Relaxed structures from a DFT study of interstitial O near the interface of Al2O3 on GaN(0001)

They can include metastable forms and reference structures, such as a clean host or a free molecule. Learned potentials proposed many of the starting structures, and made any amorphous part.

A periodic cell (Al52Ga75H4N75O79), relaxed in r2SCAN:
285
Lattice="11.4785 0 0 -0.4415 11.47 0 -0.3313 -0.3754 23.6772" pbc="T T T"
N 7.858 5.501 0.03
N 0.791 10.091 0.028
N 8.737 2.465 0.098
N 2.522 4.01 0.078
N 10.949 4.791 0.126
N 6.958 8.559 0.144
N 6.531 0.181 0.216
N 0.333 1.697 0.18
N 4.742 6.267 0.158
N 1.68 7.067 0.245
N 3.899 9.367 0.182
N 10.042 7.837 0.285
N 9.15 10.896 0.275
Ga 5.152 1.492 0.671
Ga 2.154 2.2 0.7
Ga 7.35 3.744 0.668
Ga 2.541 10.632 0.739
Ga 8.291 0.742 0.833
Ga 10.468 3.013 0.766
Ga 4.307 4.474 0.75
Ga 1.222 5.249 0.798
Ga 9.57 6.011 0.8
Ga 6.548 6.753 0.761
Ga 3.478 7.577 0.813
Ga 0.339 8.363 0.827
Ga 5.662 9.838 0.813
Ga 10.964 11.346 0.781
Ga 8.68 9.089 0.876
N 5.174 1.46 2.658
N 2.104 2.218 2.669
N 10.492 2.986 2.714
N 7.386 3.745 2.665
N 4.299 4.504 2.712
N 1.223 5.277 2.736
N 9.605 6.029 2.748
N 6.519 6.796 2.715
N 3.431 7.574 2.749
N 5.632 9.875 2.745
N 2.531 10.637 2.701
N 10.949 11.393 2.72
N 8.271 0.715 2.757
N 0.348 8.343 2.761
N 8.712 9.106 2.797
Ga 3.423 0.952 3.337
Ga 5.633 3.232 3.332
Ga 6.496 0.203 3.357
Ga 0.345 1.715 3.352
Ga 8.715 2.504 3.366
Ga 2.541 3.992 3.363
Ga 10.938 4.762 3.379
Ga 7.83 5.514 3.352
Ga 4.755 6.287 3.36
Ga 1.668 7.055 3.388
Ga 10.051 7.819 3.383
Ga 6.933 8.581 3.376
Ga 3.857 9.37 3.365
Ga 0.785 10.129 3.386
Ga 9.167 10.914 3.362
N 6.5 0.204 5.305
N 3.41 0.957 5.298
N 0.335 1.716 5.309
N 8.724 2.5 5.321
N 5.636 3.247 5.293
N 2.53 4.005 5.322
N 10.943 4.765 5.328
N 7.837 5.539 5.3
N 4.752 6.308 5.314
N 1.657 7.055 5.334
N 10.049 7.838 5.336
N 6.922 8.606 5.306
N 3.841 9.371 5.317
N 0.766 10.131 5.33
N 9.165 10.932 5.298
Ga 5.173 1.472 5.944
Ga 4.307 4.518 5.931
Ga 9.605 6.031 5.944
Ga 6.527 6.819 5.95
Ga 8.693 9.148 5.888
Ga 5.609 9.893 5.948
Ga 11.363 -0.061 5.962
Ga 8.267 0.713 5.955
Ga 2.091 2.223 5.97
Ga 10.495 2.986 5.978
Ga 7.396 3.769 5.962
Ga 1.214 5.281 6.003
Ga 3.42 7.579 5.961
Ga 0.351 8.342 5.966
Ga 2.525 10.65 5.959
N 8.66 9.2 7.792
N 11.36 -0.068 7.926
N 8.256 0.715 7.908
N 5.151 1.484 7.89
N 2.079 2.221 7.931
N 10.503 2.978 7.935
N 7.407 3.787 7.914
N 4.309 4.532 7.874
N 9.625 6.04 7.882
N 6.554 6.845 7.896
N 3.415 7.58 7.91
N 0.363 8.341 7.933
N 5.583 9.919 7.891
N 2.5 10.652 7.919
N 1.212 5.285 7.978
Ga 9.988 7.896 8.365
Ga 6.479 0.234 8.55
Ga 8.721 2.487 8.542
Ga 5.632 3.261 8.512
Ga 2.567 3.999 8.548
Ga 4.782 6.319 8.486
Ga 6.945 8.665 8.504
Ga 3.831 9.374 8.527
Ga 3.405 0.953 8.574
Ga 0.328 1.692 8.608
Ga 10.903 4.777 8.609
Ga 7.88 5.579 8.582
Ga 1.662 7.071 8.637
Ga 0.744 10.123 8.566
Ga 9.143 10.909 8.567
N 9.686 8.139 10.143
N 5.632 3.258 10.444
N 4.874 6.308 10.405
N 6.854 8.748 10.437
N 6.435 0.291 10.503
N 3.369 0.9 10.528
N 8.717 2.48 10.481
N 2.627 3.953 10.51
N 3.776 9.384 10.468
N 9.166 10.99 10.527
N 0.351 1.576 10.601
N 10.93 4.612 10.572
N 7.896 5.557 10.556
N 1.879 6.952 10.614
N 10.588 7.373 10.861
Ga 1.244 5.172 11.04
Ga 10.473 2.846 11.149
Ga 7.389 3.753 11.06
Ga 4.393 4.572 11.072
Ga 6.588 6.906 11.054
Ga 3.614 7.57 11.091
Ga 8.6 9.253 11.124
Ga 5.532 9.983 11.058
Ga 8.217 0.736 11.186
Ga 5.095 1.542 11.184
Ga 2.108 2.198 11.176
Ga 2.418 10.583 11.161
Ga -0.52 11.22 11.242
Ga 9.625 5.865 11.432
Ga 0.638 8.093 11.575
H 8.217 0.618 12.716
O 6.623 7.402 12.825
O 7.301 3.346 12.88
O 4.803 4.787 12.916
O 1.102 4.986 12.88
O 3.929 7.516 12.906
O 9.12 8.893 12.89
O 5.313 10.014 12.883
O 4.679 1.992 12.971
O 1.818 2.397 13.01
O -0.204 10.611 13.008
O 2.531 10.808 13.05
O 10.382 2.955 13.091
O 8.986 6.026 13.238
O 0.364 7.788 13.451
Al 8.178 7.63 13.669
Al 5.61 3.32 13.758
Al 0.517 3.511 13.803
Al 5.336 8.395 13.81
Al 8.714 2.888 13.901
Al 4.086 6.07 13.925
Al 4.124 10.88 13.953
Al 0.893 6.253 14.093
Al 10.596 9.14 14.091
Al 1.134 11.138 14.27
Al 2.94 2.361 14.413
O 8.653 1.303 14.745
O 2.521 6.111 14.802
O -0.292 5.117 14.872
O 6.994 8.608 14.856
O 5.541 0.462 14.99
O 4.152 3.586 14.998
Al 9.332 5.685 14.99
O 4.259 9.409 14.981
O 0.4 0.797 15.075
O 5.131 6.86 15.069
O 9.64 7.6 15.122
O 3.078 0.698 15.16
O 6.657 2.951 15.23
O 8.962 3.966 15.231
O 9.463 10.228 15.188
Al 10.149 0.489 15.346
O 1.44 3.089 15.335
O 0.72 9.689 15.264
Al 7.03 1.148 15.581
O 7.536 5.91 15.742
Al 7.987 9.626 15.935
Al 6.525 7.315 16.146
Al 7.449 4.178 16.327
Al 4.512 0.824 16.491
Al 2.469 6.476 16.529
O 7.268 11.074 16.549
Al 0.669 1.95 16.593
Al 4.34 3.934 16.728
Al -0.139 5.035 16.664
Al 4.084 9.148 16.669
O 10.365 1.412 16.823
O 0.773 6.48 16.817
O 2.6 8.206 16.852
Al 0.996 9.109 16.89
O 9.756 5.808 16.976
Al 9.627 7.596 17.035
O 7.985 8.277 17.097
O 6.158 1.415 17.2
O 3.822 2.337 17.279
O 5.915 4.476 17.391
O 3.238 5.186 17.445
O 5.338 8.045 17.362
O 10.788 8.877 17.44
O 0.019 3.518 17.506
O 3.981 10.745 17.46
O 8.521 3.795 17.799
Al 9.596 2.436 18.007
Al 7.162 0.35 18.07
O 1.527 1.348 18.077
O 1.567 9.842 18.481
O 8.516 1.17 18.736
Al 9.062 5.339 18.705
Al 3.31 2.304 18.967
O 9.698 7.211 19.008
Al 5.074 7.668 19.075
Al 10.275 9.293 19.118
Al 1.537 -0.033 19.199
Al 5.888 4.625 19.212
O 5.913 10.787 19.248
O -0.624 11.006 19.308
Al 0.315 3.455 19.392
O 2.135 3.649 19.356
O 10.724 4.952 19.43
Al 2.93 5.299 19.379
O 4.648 6.004 19.433
O 1.671 6.629 19.438
O 3.75 8.806 19.429
O 8.686 10.111 19.353
Al 4.096 10.648 19.362
O 10.581 2.177 19.499
O 3.397 0.596 19.605
Al 1.946 8.434 19.65
Al 9.869 0.489 19.676
O 4.799 3.261 19.678
O 7.533 5.204 19.706
Al -0.196 6.657 19.821
O 6.504 8.085 19.94
Al 7.117 9.677 19.861
O 0.116 8.49 20.082
O 1.581 -0.287 21.135
O 6.728 2.083 21.337
O 0.531 3.619 21.314
O 3.037 5.13 21.299
O 3.98 10.618 21.326
O 9.319 0.627 21.404
O 5.802 4.766 21.526
O 2.039 8.64 21.469
O 3.4 2.28 21.558
Al 5.234 2.933 21.56
O 8.963 3.856 21.572
Al 7.6 5.13 21.649
O 10.778 6.308 21.555
O 7.239 9.757 21.631
Al 3.163 0.453 21.677
O 8.02 6.919 21.724
O 4.828 7.64 21.739
O 10.024 9.261 21.733
Al 0.475 9.588 21.761
Al 8.345 2.132 21.889
Al 2.231 3.636 21.868
Al 10.605 4.513 21.926
Al 6.63 8.068 21.887
Al 4.473 5.893 21.974
Al 3.663 9 22.007
Al 9.627 7.524 22.137
Al 8.761 10.476 22.136
H -0.017 1.308 22.835
H 6.229 -0.22 22.872
H 1.348 6.718 22.902
N 3.086 0.514 23.65
N 5.255 2.871 23.645

A periodic cell (Al104Ga150H8N150O159, charge +2, net moment 2 μB), relaxed in HSE06:
571
Lattice="11.037 11.47 0 -11.92 11.47 0 -0.3313 -0.3754 23.6772" pbc="T T T"
N -3.619 5.498 0.045
N 0.794 10.088 0.047
N -4.06 16.973 0.043
N 0.352 21.561 0.037
N 2.525 4.009 0.071
N -0.526 4.786 0.135
N -3.179 13.934 0.115
N 8.298 13.928 0.118
N 2.083 15.476 0.083
N -0.966 16.259 0.128
N 0.336 1.691 0.196
N 4.746 6.27 0.175
N -4.519 8.558 0.154
N 6.961 8.558 0.156
N -7.577 9.366 0.184
N 3.902 9.367 0.191
N -5.384 11.648 0.23
N 6.096 11.645 0.24
N -0.106 13.162 0.197
N 4.303 17.737 0.168
N 1.681 7.066 0.265
N -1.436 7.834 0.302
N -2.325 10.893 0.286
N 9.156 10.893 0.283
N 1.241 18.535 0.255
N -1.875 19.306 0.29
Ga -8.935 10.632 0.737
Ga 2.545 10.63 0.745
Ga -6.763 12.96 0.669
Ga 4.717 12.955 0.675
Ga -9.762 13.669 0.696
Ga 1.715 13.668 0.705
Ga -4.567 15.215 0.671
Ga 6.911 15.208 0.673
Ga -7.612 15.942 0.748
Ga -1.004 3.007 0.774
Ga 1.227 5.243 0.799
Ga -1.905 6.005 0.806
Ga -4.928 6.752 0.764
Ga 3.481 7.577 0.821
Ga 0.34 8.36 0.84
Ga -5.816 9.836 0.817
Ga 5.667 9.83 0.827
Ga -0.513 11.343 0.794
Ga -3.625 12.209 0.843
Ga -1.446 14.484 0.771
Ga 3.868 15.943 0.751
Ga 0.782 16.717 0.801
Ga -2.344 17.479 0.8
Ga -5.365 18.224 0.772
Ga 3.037 19.047 0.816
Ga -0.1 19.831 0.831
Ga -0.953 22.81 0.796
Ga -2.799 9.088 0.883
Ga 8.685 9.087 0.881
Ga 7.858 12.201 0.852
N 2.109 2.21 2.671
N -0.979 2.975 2.726
N 4.302 4.497 2.715
N 1.227 5.267 2.744
N -4.954 6.788 2.725
N 6.528 6.793 2.733
N -8.943 10.629 2.704
N 2.54 10.627 2.715
N -0.524 11.383 2.739
N 10.952 11.379 2.739
N -6.74 12.921 2.662
N 4.741 12.917 2.669
N 1.67 13.677 2.679
N -1.42 14.448 2.725
N -4.527 15.207 2.674
N 6.951 15.201 2.676
N 3.863 15.964 2.716
N 0.785 16.737 2.745
N -1.869 6.019 2.762
N 3.436 7.569 2.761
N 0.351 8.336 2.783
N -2.762 9.099 2.813
N 8.722 9.095 2.805
N -5.84 9.865 2.754
N 5.646 9.859 2.766
N -3.639 12.174 2.771
N 7.845 12.166 2.78
N -2.308 17.49 2.752
N 2.993 19.037 2.754
N -0.089 19.805 2.767
Ga -3.648 5.501 3.349
Ga -8.492 12.412 3.334
Ga 2.99 12.413 3.34
Ga -6.283 14.693 3.325
Ga 5.196 14.691 3.33
Ga 0.353 1.7 3.355
Ga 2.547 3.979 3.359
Ga -0.534 4.749 3.378
Ga 4.763 6.277 3.355
Ga 1.676 7.043 3.385
Ga -1.427 7.808 3.383
Ga -4.542 8.572 3.381
Ga 6.957 8.573 3.4
Ga -7.618 9.364 3.362
Ga 3.87 9.361 3.37
Ga 0.795 10.123 3.393
Ga -2.304 10.904 3.372
Ga 9.179 10.887 3.393
Ga -5.419 11.664 3.356
Ga 6.066 11.66 3.364
Ga -0.09 13.177 3.355
Ga -3.198 13.966 3.363
Ga 8.283 13.958 3.368
Ga 2.105 15.453 3.358
Ga -0.98 16.227 3.383
Ga -4.08 16.976 3.354
Ga 4.316 17.748 3.354
Ga 1.229 18.519 3.389
Ga -1.862 19.278 3.384
Ga 0.351 21.586 3.395
N 0.346 1.694 5.317
N 2.536 3.989 5.324
N -0.531 4.747 5.338
N -3.641 5.518 5.307
N 4.759 6.294 5.314
N 1.668 7.039 5.343
N -4.543 8.59 5.323
N 6.967 8.592 5.345
N -7.625 9.36 5.316
N 3.864 9.358 5.331
N -2.298 10.912 5.323
N 9.182 10.883 5.342
N -5.408 11.659 5.31
N 6.075 11.655 5.317
N -8.502 12.411 5.298
N 2.981 12.411 5.309
N -0.096 13.168 5.322
N 8.296 13.945 5.329
N -3.183 13.952 5.325
N -6.28 14.701 5.29
N 5.2 14.698 5.297
N 2.097 15.456 5.321
N -0.977 16.222 5.34
N -4.071 16.993 5.309
N 4.316 17.763 5.313
N 1.221 18.513 5.339
N -1.858 19.28 5.337
N 0.337 21.577 5.34
N -1.427 7.817 5.359
N 0.784 10.118 5.353
Ga 4.313 4.502 5.921
Ga -1.877 6 5.926
Ga -4.954 6.799 5.946
Ga 6.534 6.8 5.941
Ga 3.438 7.566 5.95
Ga 0.362 8.324 5.936
Ga -2.78 9.133 5.889
Ga -5.865 9.881 5.942
Ga 5.64 9.872 5.95
Ga -3.645 12.171 5.948
Ga -6.743 12.926 5.937
Ga 4.747 12.922 5.941
Ga -4.519 15.218 5.943
Ga 3.871 15.974 5.921
Ga 2.986 19.04 5.944
Ga -0.091 -0.085 5.983
Ga 2.101 2.204 5.969
Ga -0.97 2.959 5.973
Ga 1.224 5.259 5.99
Ga 8.748 9.093 5.966
Ga -8.944 10.635 5.963
Ga 2.553 10.637 5.961
Ga -0.54 11.399 5.972
Ga 7.848 12.152 5.953
Ga 1.661 13.679 5.968
Ga -1.416 14.442 5.972
Ga 6.962 15.209 5.95
Ga 0.782 16.735 5.982
Ga -2.309 17.498 5.959
Ga -0.098 19.792 5.979
N -2.785 9.161 7.83
N -0.08 -0.096 7.94
N 2.091 2.209 7.935
N -0.961 2.956 7.939
N -4.061 3.75 7.909
N 4.308 4.517 7.869
N -1.869 6.017 7.898
N -4.928 6.821 7.905
N 6.544 6.819 7.888
N -8.052 7.573 7.898
N 3.422 7.575 7.91
N 0.352 8.318 7.934
N -5.872 9.898 7.894
N 5.632 9.883 7.902
N -8.96 10.636 7.914
N 2.531 10.629 7.94
N 7.85 12.141 7.909
N -3.642 12.16 7.91
N -6.757 12.932 7.886
N 4.732 12.923 7.893
N 1.65 13.671 7.938
N -1.401 14.42 7.942
N -4.512 15.221 7.896
N 3.871 15.985 7.869
N -2.309 17.49 7.912
N -0.094 19.78 7.935
N -3.153 20.561 7.92
N 1.212 5.272 7.98
N -0.525 11.373 7.966
N 0.776 16.729 7.957
Ga -1.48 7.847 8.258
Ga -2.741 2.45 8.532
Ga 2.572 3.98 8.545
Ga -6.711 6.303 8.485
Ga 4.781 6.296 8.479
Ga -4.536 8.639 8.493
Ga 6.984 8.618 8.506
Ga -7.638 9.369 8.524
Ga 3.877 9.359 8.527
Ga 0.787 10.087 8.505
Ga -5.429 11.686 8.54
Ga 6.073 11.674 8.541
Ga -3.191 13.942 8.528
Ga -6.289 14.71 8.496
Ga 5.192 14.711 8.492
Ga 2.129 15.456 8.538
Ga -4.073 17.005 8.549
Ga 0.348 1.663 8.616
Ga -0.572 4.742 8.585
Ga -3.628 5.533 8.567
Ga 1.684 7.054 8.587
Ga -10.697 10.082 8.604
Ga -2.315 10.904 8.557
Ga 9.193 10.878 8.57
Ga -8.506 12.404 8.573
Ga 2.984 12.418 8.57
Ga -0.094 13.151 8.625
Ga -1.012 16.223 8.573
Ga 1.235 18.526 8.569
Ga -1.851 19.258 8.578
N -1.726 8.092 10.186
N -6.682 6.318 10.411
N 4.829 6.306 10.403
N -4.575 8.704 10.438
N 6.996 8.671 10.441
N -6.286 14.727 10.424
N 5.182 14.726 10.42
N -2.739 2.445 10.472
N 2.61 3.98 10.511
N -3.631 5.531 10.548
N -7.666 9.377 10.466
N 3.857 9.375 10.475
N 9.215 10.883 10.52
N -2.274 10.953 10.526
N -5.455 11.737 10.495
N 6.043 11.719 10.489
N -8.528 12.394 10.53
N 2.947 12.401 10.531
N -3.181 13.954 10.469
N 2.161 15.443 10.502
N -1.033 16.209 10.55
N -4.088 17.009 10.514
N -1.844 19.218 10.534
N 0.357 1.6 10.615
N -0.575 4.662 10.57
N 1.783 7.028 10.595
N -10.686 10.005 10.569
O 0.835 9.975 10.618
N -0.088 13.084 10.637
N 1.263 18.492 10.556
Ga -4.103 3.689 11.044
Ga 1.24 5.198 11.04
N -1.031 7.416 10.983
Ga -4.534 15.212 11.046
Ga 0.787 16.688 11.007
Ga -0.992 2.846 11.147
Ga 4.391 4.554 11.073
Ga -4.96 6.875 11.073
Ga 6.548 6.873 11.071
Ga -7.987 7.585 11.078
Ga 3.588 7.571 11.084
Ga 5.66 9.927 11.061
Ga -5.932 9.957 11.054
Ga -1.448 14.411 11.146
Ga 3.935 16.03 11.073
Ga -3.134 20.575 11.089
Ga 2.121 2.207 11.193
Ga -2.943 9.317 11.183
Ga -8.966 10.615 11.204
Ga 2.651 10.654 11.226
Ga 7.839 12.13 11.165
Ga -3.689 12.22 11.164
Ga -6.797 13.009 11.166
Ga 4.722 12.994 11.156
Ga 1.686 13.7 11.217
Ga -11.989 11.247 11.293
Ga -0.567 11.323 11.349
Ga -2.372 17.491 11.275
Ga -0.098 19.697 11.251
Ga -1.95 5.709 11.466
Ga 0.653 8.218 11.538
H -3.618 12.066 12.697
H 7.861 12.097 12.705
O -4.847 7.396 12.827
O 6.604 7.406 12.83
O 0.658 16.498 12.836
O 1.066 5.046 12.865
O -7.561 7.506 12.872
O 3.91 7.521 12.892
O -2.356 8.888 12.875
O -6.152 10.002 12.878
O 5.326 10.014 12.869
O -7.165 13.436 12.939
O 4.369 13.375 12.927
O -4.608 14.826 12.86
O 6.871 14.836 12.869
O 4.316 16.229 12.922
O -7.124 16.254 12.915
O -2.828 20.436 12.918
O 1.834 2.46 13.024
O -0.194 10.625 13.04
O 1.393 13.927 13.049
O -1.098 3.004 13.081
O -8.924 10.825 13.085
O 2.555 10.806 13.084
O -1.532 14.472 13.074
O -2.878 17.604 13.133
O -0.682 22.179 13.092
O -2.451 6.053 13.226
O -0.205 19.318 13.159
O 0.358 7.855 13.337
Al -3.307 7.638 13.696
Al 5.15 14.753 13.748
Al -3.756 19.15 13.668
Al 0.511 3.565 13.804
Al -6.163 8.385 13.805
Al 5.325 8.405 13.818
Al -6.311 14.775 13.751
Al 0.054 15.07 13.798
Al -2.773 2.895 13.905
Al 4.09 6.079 13.914
Al -3.209 14.383 13.893
Al 3.6 17.546 13.911
Al 0.403 17.847 13.943
Al -7.33 10.888 13.959
Al 4.173 10.911 13.95
Al 0.884 6.319 14.074
Al -0.891 9.179 14.14
Al -1.337 20.676 14.072
Al -10.345 11.131 14.307
Al 1.143 11.14 14.336
Al -9.039 13.852 14.485
Al 2.376 13.865 14.546
O -3.266 12.796 14.726
O 8.212 12.785 14.749
O 2.511 6.143 14.771
O -4.489 8.616 14.847
O 6.987 8.636 14.848
O -0.723 16.693 14.824
O 2.003 17.671 14.752
O -0.282 5.17 14.867
Al -2.577 17.212 14.92
Al -2.132 5.703 15.008
O -6.364 6.858 15.039
O -7.209 9.412 14.98
O 4.273 9.439 14.976
O -6.374 11.942 14.998
O 5.083 11.957 15.024
O -7.771 15.042 15.001
O 3.677 15.025 15.004
O 5.113 6.889 15.062
O -1.831 7.629 15.102
O -0.053 12.256 15.123
O -2.269 19.099 15.099
O 0.435 0.779 15.186
O -2.523 3.993 15.213
O -2.044 10.247 15.177
O 9.46 10.259 15.22
O -8.847 12.194 15.192
O 2.59 12.193 15.198
O -5.236 14.446 15.212
O 6.213 14.438 15.218
O -2.937 15.494 15.183
O 0.272 21.089 15.229
O 1.4 3.119 15.338
O 0.692 9.649 15.267
Al -1.795 11.976 15.368
Al 9.721 11.986 15.373
O 0.901 14.603 15.362
Al -4.889 12.643 15.583
Al 6.588 12.634 15.595
O -3.936 5.941 15.711
O -4.386 17.416 15.658
Al -3.512 9.641 15.939
Al 7.985 9.645 15.939
Al -4.975 7.324 16.133
Al 6.529 7.337 16.132
Al -4.033 4.205 16.309
Al -4.452 15.696 16.294
Al 2.492 6.507 16.504
O -4.195 11.105 16.548
Al -7.407 12.307 16.497
Al 4.068 12.313 16.518
Al 1.981 17.958 16.506
Al 0.658 1.995 16.638
O 7.253 11.087 16.552
Al 0.171 13.434 16.635
Al -0.603 16.528 16.633
Al -0.105 5.099 16.667
O 0.776 6.591 16.74
Al -7.408 9.154 16.67
Al 4.101 9.175 16.669
Al -7.577 15.414 16.733
Al 3.897 15.416 16.734
O -1.135 1.509 16.814
O -8.893 8.213 16.839
O 2.628 8.228 16.834
O -1.595 12.905 16.834
Al 0.979 9.036 16.897
O -2.187 17.294 16.95
O 0.306 17.96 16.879
Al 0.536 20.567 16.888
O -1.71 5.83 16.958
Al -2.292 19.076 17.028
Al -1.875 7.611 17.062
O -3.513 8.285 17.083
O 7.982 8.277 17.076
O -5.761 12.903 17.192
O 5.72 12.909 17.21
O -8.101 13.822 17.292
O 3.371 13.823 17.295
O 3.221 5.2 17.422
O -6.153 8.043 17.35
O 5.346 8.064 17.358
O -0.722 8.896 17.446
O -5.999 15.983 17.366
O 5.474 15.967 17.379
O 2.789 16.678 17.406
O -1.149 20.371 17.436
O 0.092 3.596 17.516
O -7.494 10.752 17.457
O 3.986 10.761 17.471
O -0.464 15.015 17.507
O -2.964 3.83 17.784
O -3.409 15.292 17.772
Al -1.938 2.449 18.031
Al -2.346 13.935 18.026
Al -4.761 11.839 18.073
Al 6.705 11.82 18.076
O 1.058 12.835 18.09
O -10.408 12.868 18.13
O 1.541 9.826 18.473
O -9.926 9.854 18.47
Al -2.417 5.35 18.716
O 8.06 12.638 18.745
Al -2.858 16.829 18.699
O -3.416 12.66 18.753
O -1.796 7.199 18.997
Al -8.61 13.789 18.985
Al 2.872 13.793 18.993
O -2.223 18.683 18.991
Al -6.411 7.679 19.072
Al 5.073 7.685 19.073
Al -1.196 9.331 19.126
Al -1.642 20.785 19.116
O -5.565 10.797 19.243
Al -10.383 11.449 19.208
Al 1.095 11.438 19.194
Al -6.028 16.112 19.196
Al 5.445 16.107 19.211
O 5.908 10.792 19.259
O -0.629 11.032 19.321
O 1.691 15.14 19.344
O -1.071 22.499 19.307
Al 0.321 3.47 19.386
O 2.149 3.672 19.386
O -0.762 4.964 19.438
Al 2.931 5.32 19.385
O -6.834 6.01 19.417
O 4.646 6.017 19.411
O 1.653 6.64 19.421
O -7.736 8.815 19.418
O 3.74 8.813 19.431
O -2.792 10.123 19.369
O 8.686 10.121 19.368
Al -7.383 10.653 19.36
Al 4.091 10.651 19.374
Al -0.133 14.945 19.391
O -1.209 16.433 19.44
Al 2.482 16.789 19.376
O -0.921 2.209 19.487
O -1.352 13.67 19.505
O 1.23 18.114 19.453
O -8.521 12.07 19.603
O 2.941 12.068 19.598
Al 1.496 19.919 19.649
O -3.947 5.2 19.714
Al 1.935 8.441 19.659
Al -2.058 11.982 19.689
Al 9.424 11.975 19.687
O -7.107 14.749 19.674
O 4.365 14.74 19.681
O -4.386 16.676 19.704
Al -0.214 6.666 19.834
Al -0.641 18.138 19.814
O -4.986 8.104 19.942
Al -4.364 9.693 19.873
Al 7.117 9.69 19.88
O 6.494 8.103 19.95
O 0.099 8.493 20.088
O -0.332 19.972 20.077
O -10.337 11.188 21.134
O 1.14 11.176 21.139
O 0.53 3.629 21.313
O 3.041 5.154 21.305
O -7.5 10.62 21.322
O 3.967 10.621 21.328
O 0.095 15.105 21.311
O 2.604 16.601 21.299
O -2.603 12.104 21.418
O 8.879 12.106 21.414
O -5.187 13.573 21.353
O 6.29 13.57 21.354
O 2.031 8.637 21.474
O -9.444 8.651 21.466
O -8.511 13.757 21.549
O 2.956 13.751 21.547
O 5.36 16.245 21.535
O -6.118 16.252 21.535
O -2.517 3.859 21.591
O -0.712 6.312 21.564
O -4.236 9.758 21.641
O 7.244 9.76 21.646
Al -6.679 14.42 21.561
Al 4.796 14.414 21.569
O -2.957 15.334 21.587
O -1.145 17.789 21.553
Al -3.88 5.13 21.659
O -3.464 6.921 21.733
O -6.654 7.642 21.742
O 4.827 7.645 21.749
Al -8.754 11.927 21.674
Al 2.713 11.923 21.683
Al -4.32 16.604 21.652
O -3.902 18.394 21.73
O -1.889 20.735 21.744
O -1.451 9.262 21.754
Al 0.474 9.59 21.776
Al 0.035 21.065 21.767
Al 2.236 3.647 21.851
Al -0.875 4.515 21.932
Al -4.852 8.071 21.891
Al 6.63 8.071 21.897
Al -3.575 13.613 21.906
Al 7.902 13.607 21.91
Al 1.791 15.113 21.87
Al -1.314 15.994 21.923
Al 4.477 5.901 21.992
Al -7.82 9.004 22.006
Al 3.656 9.001 22.011
Al 4.032 17.366 21.983
Al -2.715 10.48 22.143
Al 8.768 10.48 22.142
Al -2.293 18.999 22.142
Al -1.859 7.527 22.154
H -0.02 1.296 22.855
H 1.348 6.722 22.924
H -5.682 11.244 22.888
H 5.801 11.238 22.898
H -0.459 12.77 22.856
H 0.905 18.186 22.914
N -8.829 11.986 23.65
N 2.648 11.984 23.658
N -6.662 14.342 23.655
N 4.814 14.337 23.656
